{"compound": "H–Si(100)(2×1) with one Si–H bond per dimer atom", "system": "band of the Ru-C stretch of CH bonded to two C and Ru (mixed with the motion of the slab's own bonds; Ru-Si stretch of Si bonded to Ru and four Si; the lower in wavenumber of 2 such; one mode per cell) at the reacting site after the step Si-H* + RuCp2 → Si-Ru(C5H5)* + CpH, cell area 1.2 nm²", "method": "PBEsol", "remark": "the product may have lower forms; less sure, as it couples to atoms that were held", "harmonic frequency [1/cm]": 346}
{"compound": "(101) surface of α-cristobalite SiO₂ with 4.9 Q³ silanols/nm²", "system": "band of the O-H stretch of hydrogen-bonded OH bonded to Si (one mode per cell) at the reacting site after the step O-HfCl3* + N2H4 → O-HfCl2(NHNH2)* + HCl (earlier: HfCl4 binds at O-H and loses Cl as HCl), cell area 1.6 nm²", "method": "rev-vdW-DF2", "remark": "such values missed their lab check in r2SCAN+rVV10; the product may have lower forms", "harmonic frequency [1/cm]": 3137}
{"compound": "hydroxylated m-ZrO₂(1̄11) (4.5 μ-OH per nm²)", "system": "band of the bend of OH bonded to Hf and Zr (the highest in wavenumber of 3 such; one mode per cell) at the reacting site after the step O-H* + HfCl4 → O-HfCl3* + HCl, cell area 1.3 nm²", "method": "rev-vdW-DF2", "remark": "such values missed their lab check in r2SCAN+rVV10; the product may have lower forms", "harmonic frequency [1/cm]": 754}
{"compound": "β-Si3N4(0001) with 6.0 NH2 and 6.0 NH per nm²", "system": "band of the twist of CH2 bonded to two C (one mode per cell) at the reacting site after the step N-H* + Si(nPr)Cl3 → N-Si(nPr)Cl2* + HCl, 1.5 nm² cell", "method": "rev-vdW-DF2", "remark": "such values missed their lab check in r2SCAN+rVV10; the product may have lower forms", "harmonic frequency [1/cm]": 1292}
{"compound": "gaseous TiCl2Br⁻", "system": "triplet, anion of: bromodichlorotitanium", "method": "ωB97X-D3(BJ)", "harmonic vibrational wavenumber (mode 1 of 6, in increasing order) [1/cm]": 66, "harmonic vibrational wavenumber (mode 2 of 6, in increasing order) [1/cm]": 80, "harmonic vibrational wavenumber (mode 3 of 6, in increasing order) [1/cm]": 94, "harmonic vibrational wavenumber (mode 4 of 6, in increasing order) [1/cm]": 234, "harmonic vibrational wavenumber (mode 5 of 6, in increasing order) [1/cm]": 332, "harmonic vibrational wavenumber (mode 6 of 6, in increasing order) [1/cm]": 392}
{"compound": "H–Ge(100)(2×1) with one Ge–H bond per dimer atom", "system": "band of the antisymmetric C-H stretch of CH3 bonded to Si (6 modes per cell) at the reacting site after the step Ge-H* + SiMe3(NMe2) → Ge-SiMe3* + HNMe2, cell area 1.3 nm²", "method": "rev-vdW-DF2", "remark": "the product may have lower forms", "intensity-weighted ⟨ν̃_harm⟩ [1/cm]": 3008}
{"compound": "zinc-blende ZnS(110) with 1 ML of H₂S (one per surface Zn), one-third dissociated into SH and H", "system": "band of the S-H stretch of SH2 bonded to Zn (the 6th highest in wavenumber of 6 such; one mode per cell), cell area 1.2 nm²", "method": "PBEsol", "harmonic frequency [1/cm]": 1871}
{"compound": "GaN(0001), with NH2 on three in four of the top Ga atoms and NH3 on the rest", "system": "band of the rock of NH2 bonded to Ga (mixed with the rock of NH3 bonded to Ga; wag of NH2 bonded to Ga; the highest in wavenumber of 3 such; one mode per cell), 1.0 nm² cell", "method": "PBEsol", "remark": "the slab has an unscreened polarization field", "harmonic frequency [1/cm]": 925}
{"compound": "bare Ru(0001)", "system": "band of the torsion of CH3 bonded to N (the lower in wavenumber of 2 such; 4 modes per cell) at the reacting site after the step Hf(NMe2)4 → Hf(NMe2)3* + NMe2*, 1.0 nm² cell", "method": "PBEsol", "remark": "such values missed their lab check in r2SCAN+rVV10; the product may have lower forms", "intensity-weighted ⟨ν̃_harm⟩ [1/cm]": 338}
{"compound": "ZrHfO₄", "space_group": "Pc", "system": "hydrogen interstitial, polar orthorhombic phase, Hf and Zr in alternate (001) planes, charge -1, C1 symmetry, local vibrational mode: the 3rd highest of 3", "method": "PBEsol at r²SCAN's lattice", "ω_harm (96-site cell, 1 k-point) [1/cm]": 1040}
{"compound": "gaseous CFClBr⁻", "system": "singlet, anion of: bromochlorofluoromethyl radical", "method": "ωB97X-D3(BJ)", "harmonic vibrational wavenumber (mode 1 of 6, in increasing order) [1/cm]": 160, "harmonic vibrational wavenumber (mode 2 of 6, in increasing order) [1/cm]": 227, "harmonic vibrational wavenumber (mode 3 of 6, in increasing order) [1/cm]": 351, "harmonic vibrational wavenumber (mode 4 of 6, in increasing order) [1/cm]": 489, "harmonic vibrational wavenumber (mode 5 of 6, in increasing order) [1/cm]": 575, "harmonic vibrational wavenumber (mode 6 of 6, in increasing order) [1/cm]": 965}
{"compound": "gaseous ScHCl2⁺", "system": "doublet, rearranged, cation of: dichlorohydridoscandium", "method": "ωB97X-D3(BJ)", "harmonic vibrational wavenumber (mode 1 of 6, in increasing order) [1/cm]": 62, "harmonic vibrational wavenumber (mode 2 of 6, in increasing order) [1/cm]": 188, "harmonic vibrational wavenumber (mode 3 of 6, in increasing order) [1/cm]": 241, "harmonic vibrational wavenumber (mode 4 of 6, in increasing order) [1/cm]": 442, "harmonic vibrational wavenumber (mode 5 of 6, in increasing order) [1/cm]": 497, "harmonic vibrational wavenumber (mode 6 of 6, in increasing order) [1/cm]": 2896}
{"compound": "MgO", "space_group": "Fm3̄m", "system": "complex formed by boron substituting for magnesium and boron substituting for magnesium, charge 0, C2 symmetry, local vibrational mode: the highest of 6, shared by the defect's B and B", "method": "RPBE at r²SCAN's lattice", "remark": "its lab check passed, but had no case like this; the structure may be metastable in r2SCAN", "harmonic vibrational frequency [1/cm]": 1323}
{"compound": "gaseous CFClBr⁺", "system": "singlet, cation of: bromochlorofluoromethyl radical", "method": "ωB97X-D3(BJ)", "harmonic vibrational wavenumber (mode 1 of 6, in increasing order) [1/cm]": 272, "harmonic vibrational wavenumber (mode 2 of 6, in increasing order) [1/cm]": 393, "harmonic vibrational wavenumber (mode 3 of 6, in increasing order) [1/cm]": 571, "harmonic vibrational wavenumber (mode 4 of 6, in increasing order) [1/cm]": 593, "harmonic vibrational wavenumber (mode 5 of 6, in increasing order) [1/cm]": 1120, "harmonic vibrational wavenumber (mode 6 of 6, in increasing order) [1/cm]": 1395}
{"compound": "clean Mo(110)", "system": "band of the symmetric N-H stretch of NH2 bonded to two Mo (one mode per cell) at the reacting site after the step NH3 → NH2* + H* (NH3 dissociates at a bond to H), cell area 1.1 nm²", "method": "r²SCAN+rVV10", "remark": "such values missed their lab check in r2SCAN+rVV10; the product may have lower forms", "harmonic frequency [1/cm]": 3415, "ν_anh (Morse estimate) [1/cm]": 3247, "harmonic frequency with H replaced by D [1/cm]": 2467}
{"compound": "gaseous GaFBr2", "system": "name: dibromofluorogallium", "method": "ωB97X-D3(BJ)", "harmonic vibrational wavenumber (mode 1 of 6, in increasing order) [1/cm]": 85, "harmonic vibrational wavenumber (mode 2 of 6, in increasing order) [1/cm]": 145, "harmonic vibrational wavenumber (mode 3 of 6, in increasing order) [1/cm]": 154, "harmonic vibrational wavenumber (mode 4 of 6, in increasing order) [1/cm]": 281, "harmonic vibrational wavenumber (mode 5 of 6, in increasing order) [1/cm]": 381, "harmonic vibrational wavenumber (mode 6 of 6, in increasing order) [1/cm]": 707}